DFT results

SrZnAsxSb1−xF (x = 0.5) in P4/nmm, disordered solid solution by r2SCAN → formation energy per atom -2.0 eV/atom
Cu2Cd0.5Co0.5SnS4 in I-42m, disordered solid solution by r2SCAN → formation energy per atom -0.5 eV/atom